Relaxed structures from a DFT study of tricarbonyl(1,3-cyclohexadiene)ruthenium adsorbed on Si(100)-(2×1), with one H on each dimer atom

They can include metastable forms and reference structures, such as a clean host or a free molecule. Learned potentials proposed many of the starting structures, and made any amorphous part.

A slab (C9H32O3RuSi56), relaxed in r2SCAN+rVV10 with the first 32 atoms held:
101
Lattice="10.8715 0 0 0 10.8715 0 0 0 31" pbc="T T F"
H 0.806 0.806 5.006
H 6.239 0.804 5
H 1.912 1.912 5.006
H 7.35 1.914 5
H 3.524 3.524 5.006
H 8.957 3.522 5
H 4.63 4.63 5.006
H 10.068 4.632 5
H 0.804 6.239 5
H 6.242 6.242 5.006
H 7.348 7.348 5.006
H 1.914 7.35 5
H 3.522 8.957 5
H 8.959 8.959 5.006
H 4.632 10.068 5
H 10.066 10.066 5.006
Si 0 0 5.928
Si 5.436 0 5.928
Si 2.718 2.718 5.928
Si 8.154 2.718 5.928
Si 0 5.436 5.928
Si 5.436 5.436 5.928
Si 2.718 8.154 5.928
Si 8.154 8.154 5.928
Si 4.077 1.359 7.287
Si 9.513 1.359 7.287
Si 1.359 4.077 7.287
Si 6.795 4.077 7.287
Si 4.077 6.795 7.287
Si 9.513 6.795 7.287
Si 1.359 9.513 7.287
Si 6.795 9.513 7.287
Si 8.131 0.023 8.643
Si 5.46 2.695 8.642
Si 10.849 2.742 8.645
Si 8.177 5.414 8.645
Si 2.694 5.459 8.643
Si 0.024 8.129 8.642
Si 5.413 8.177 8.645
Si 2.741 10.849 8.645
Si 1.361 1.362 9.919
Si 4.078 4.077 9.915
Si 6.796 6.796 9.921
Si 9.512 9.51 9.914
Si 6.796 1.361 10.082
Si 9.515 4.081 10.086
Si 1.357 6.793 10.084
Si 4.076 9.512 10.085
Si 2.723 2.721 11.235
Si 5.433 5.436 11.233
Si 8.158 8.153 11.237
Si 10.87 10.869 11.226
Si 5.437 0.002 11.483
Si 8.153 2.721 11.482
Si 0 5.439 11.493
Si 2.715 8.15 11.483
Si 9.588 1.283 12.715
Si 4.006 1.436 12.726
Si 1.442 4.004 12.728
Si 6.716 4.153 12.725
Si 4.148 6.715 12.726
Si 9.438 6.875 12.738
Si 6.871 9.44 12.722
Si 1.28 9.587 12.719
Si 2.216 0.499 13.936
Si 0.518 2.2 13.919
Si 7.635 5.951 13.936
Si 5.935 7.652 13.938
Si 8.66 10.371 13.94
Si 4.934 3.222 13.952
Si 3.231 4.924 13.955
Si 10.364 8.671 13.95
H 2.582 0.121 15.333
H 0.147 2.566 15.312
H 5.319 2.847 15.345
H 7.985 5.58 15.337
H 5.562 8.027 15.335
H 10.744 8.321 15.35
H 8.282 10.753 15.335
H 2.865 5.301 15.353
O 10.737 5.466 15.752
H 8.432 3.005 16.071
C 10.818 4.862 16.724
H 10.054 1.369 17.027
H 7.543 1.912 17.109
C 8.3 2.706 17.116
H 7.656 4.771 17.342
C 9.606 2.148 17.637
O 2.647 2.398 17.552
C 1.686 2.935 17.872
C 7.833 3.894 17.967
Ru 0.046 3.818 18.313
H 6.875 3.665 18.45
C 9.834 2.048 19.048
C 8.851 4.236 19.036
C 0.906 5.107 19.436
H 10.378 1.229 19.502
H 8.679 5.171 19.561
C 9.435 3.176 19.802
O 1.39 5.895 20.114
H 9.662 3.258 20.858

A slab (C9H32O3RuSi56), relaxed in r2SCAN+rVV10 with the first 32 atoms held:
101
Lattice="10.8715 0 0 0 10.8715 0 0 0 31" pbc="T T F"
H 0.806 0.806 5.006
H 6.239 0.804 5
H 1.912 1.912 5.006
H 7.35 1.914 5
H 3.524 3.524 5.006
H 8.957 3.522 5
H 4.63 4.63 5.006
H 10.068 4.632 5
H 0.804 6.239 5
H 6.242 6.242 5.006
H 7.348 7.348 5.006
H 1.914 7.35 5
H 3.522 8.957 5
H 8.959 8.959 5.006
H 4.632 10.068 5
H 10.066 10.066 5.006
Si 0 0 5.928
Si 5.436 0 5.928
Si 2.718 2.718 5.928
Si 8.154 2.718 5.928
Si 0 5.436 5.928
Si 5.436 5.436 5.928
Si 2.718 8.154 5.928
Si 8.154 8.154 5.928
Si 4.077 1.359 7.287
Si 9.513 1.359 7.287
Si 1.359 4.077 7.287
Si 6.795 4.077 7.287
Si 4.077 6.795 7.287
Si 9.513 6.795 7.287
Si 1.359 9.513 7.287
Si 6.795 9.513 7.287
Si 8.131 0.023 8.644
Si 5.459 2.695 8.645
Si 10.849 2.742 8.642
Si 8.178 5.412 8.642
Si 2.696 5.459 8.645
Si 0.025 8.131 8.645
Si 5.412 8.177 8.642
Si 2.741 10.848 8.643
Si 1.36 1.36 9.915
Si 4.078 4.078 9.921
Si 6.794 6.794 9.914
Si 9.516 9.515 9.919
Si 6.795 1.358 10.085
Si 9.515 4.078 10.082
Si 1.364 6.797 10.086
Si 4.076 9.51 10.084
Si 0.004 0.004 11.235
Si 2.719 2.715 11.233
Si 5.437 5.439 11.236
Si 8.152 8.153 11.227
Si 8.157 2.719 11.482
Si 0.004 5.436 11.482
Si 2.722 8.154 11.493
Si 5.434 10.868 11.483
Si 9.591 1.288 12.726
Si 3.998 1.43 12.725
Si 1.437 3.998 12.725
Si 6.724 4.153 12.722
Si 4.16 6.72 12.736
Si 9.438 6.871 12.716
Si 6.871 9.434 12.72
Si 1.287 9.595 12.728
Si 4.936 3.217 13.936
Si 3.236 4.917 13.933
Si 7.655 5.941 13.94
Si 5.955 7.645 13.95
Si 10.354 8.672 13.92
Si 8.654 10.37 13.936
Si 2.208 0.513 13.954
Si 0.506 2.216 13.951
H 0.131 2.6 15.346
H 5.31 2.844 15.334
H 2.869 5.269 15.334
H 8.037 5.563 15.335
H 5.605 8.023 15.349
H 10.72 8.301 15.314
H 8.278 10.736 15.334
H 2.585 0.147 15.352
O 2.756 8.026 15.691
H 0.303 5.708 16.047
C 2.178 8.079 16.68
H 10.083 4.816 17.085
C 0.014 5.563 17.093
H 9.564 7.33 17.054
H 2.07 4.876 17.282
C 10.351 6.868 17.642
O 10.623 10.772 17.608
C 1.207 5.068 17.922
C 0.293 9.805 17.901
Ru 1.175 8.155 18.296
H 0.966 4.114 18.406
C 1.588 6.074 18.988
C 10.283 7.08 19.058
C 2.504 8.985 19.395
H 2.532 5.888 19.49
H 9.479 7.627 19.535
C 0.551 6.663 19.784
O 3.316 9.452 20.056
H 0.657 6.877 20.84
